DFT results

Task: estimate the PBE0-D3(BJ)//ωB97X-D3(BJ) result for the dissociation of gaseous Ru(CO)<sub>2</sub> into Ru(CO) and CO (remark: not checked against measurements).
Answer: dissociation energy at 0 K 1.85 eV

Q: What does r²SCAN+rVV10 give for N<sub>2</sub>O on hydroxylated m-HfO<sub>2</sub>(-111) (2.3 terminal OH, 2.3 bridging OH, 2.3 H<sub>2</sub>O per nm²) (coverage 0.76 per nm², intact)?
A: The minimum O-Hf distance between adsorbate O and surface Hf is 2.59 Å, the largest N-O bond length change, adsorbed minus free molecule is 0.014 Å and the maximum change in N–N bond length upon adsorption is -0.008 Å.

Q: What does RPBE//rev-vdW-DF2 give for the reaction C2H5* → C2H4* + H* on Ru/Si-terminated CsCl-type RuSi(110)?
A: The activation energy (E<sub>a</sub>) relative to the adsorbed reactant state is 1.06 eV.

Q: What does DFT (LDA) give for substoichiometric polar Pca2_1 HfO<sub>2</sub> with uncompensated oxygen vacancies occupying 1.56% of the O sublattice (stress-free, Hf32O63 cell, lowest unconstrained path found for polarization reversal in 32 formula units) (remark: not checked against measurements; a path that begins at a vacancy wasn't tried)?
A: The energy barrier for polarization reversal is 58.9 meV per formula unit.

Task: estimate the DFT-PBEsol result for anatase TiO<sub>2</sub> co-doped with 1 La substituting for Ti and 1 interstitial H per 8 formula units (lowest arrangement found, stress-free) (remark: the same calculation in r2SCAN+rVV10 missed its lab check; the rutile cell is partly reconstructed; these methods wrongly put other TiO2 phases below rutile).
Answer: E<sub>rel</sub> (rutile reference) -58.0 meV per formula unit

Task: estimate the optB88-vdW//rev-vdW-DF2 result for splitting of Mo(OH)Cl<sub>3</sub>* into co-products MoCl<sub>3</sub>* and OH* on the (110) face of molybdenum (remark: the same calculation in rev-vdW-DF2 missed its lab check; the path may rise further; only an estimate, as no saddle converged; further bonds break past the saddle; the top lies below the separated reactants or products).
Answer: activation energy (E<sub>a</sub>) relative to the adsorbed reactant state 0.24 eV

Task: estimate the LAK on r²SCAN geometries result for SnO2 (P42/mnm) with Br on 2.08% of the O sites (1.1×10²¹ cm⁻³) (periodic array of neutral dopants, at the undoped r2SCAN lattice, site symmetry m, no spin-orbit coupling) (remark: the same calculation in HSE06 missed its lab check; another form is close in energy, and other methods may prefer it).
Answer: calculated Δ(E<sub>C</sub> − E<sub>V</sub>) on doping for the host-like band edges 0.025 eV

Q: What does r²SCAN+rVV10 give for one triplet O2 molecule in SiO<sub>2</sub> in non-crystalline form (at one cell's bottleneck, in a ring of 7 Si and 7 O atoms, centred 2.25 Å from the nearest atom of the undisturbed glass, closest contact O to O 2.52 Å, at the transition state) (remark: a learned potential made the glass; the search can miss sites where the gas takes an electron or reacts)?
A: The molecular Bader charge is -0.03 e, the fraction of the gas-phase spin moment remaining localized on the molecule is 0.98, the separation of the bonded atoms in the molecule is 1.223 Å, the max. atomic displ. (host atoms) is 0.26 Å and the glass-network distortion energy ΔE<sub>dist</sub> is 0.21 eV.